First-principles data

β-Si3N4 (0001) with surface densities of 6.0 nm⁻² for NH2 and 6.0 nm⁻² for NH, N atom (in ClH3NSi; bonded to 2 H and Si; accepting an H bond from N) of the adsorbed product of the step N-SiHCl2* + NH3 → N-SiHCl(NH2)* + HCl (earlier: SiHCl3 binds at N-H and loses Cl as HCl), at a coverage of 0.67/nm²
functional: PBEsol ΔSCF on r2SCAN+rVV10 geometries
remark: its lab check passed, but had no case like this; the product may have lower forms
nitrogen 1s ionisation energy referred to the adsorbate-free surface's vacuum level after calibration against a single measured line: 403.38 eV
XPS chemical shift of N 1s from the substrate component: 2.82 eV

(101) face of alpha-cristobalite SiO2 carrying 4.9 hydroxyls per square nanometre as single silanols, N atom (in C12H16HfN; bonded to 2 H and Hf; accepting 2 H bonds from O) of the adsorbed product of the step O-Hf(MeCp)2(OMe)* + NH3 → O-Hf(MeCp)2(NH2)* + MeOH (earlier: Hf(MeCp)2Me(OMe) binds at O-H and loses Me as CH4), at a coverage of 0.61/nm²
functional: r2SCAN ΔSCF on r2SCAN+rVV10 geometries
remark: its lab check passed, but had no case like this; the product may have lower forms
nitrogen 1s ionisation energy referred to the adsorbate-free surface's vacuum level after calibration against a single measured line: 403.43 eV

pristine AlN(10-10), N atom (in C2H6N; bonded to 2 C, and to Al of the surface) of the adsorbed product of the step Hf(NMe2)4 → Hf(NMe2)3* + NMe2*, at a coverage of 1.08/nm²
functional: HSE06 ΔSCF on r2SCAN+rVV10 geometries
remark: its lab check passed, but had no case like this; the product may have lower forms
nitrogen 1s ionisation energy referred to the adsorbate-free surface's vacuum level after calibration against a single measured line: 402.72 eV
XPS chemical shift of N 1s from the substrate component: 1.60 eV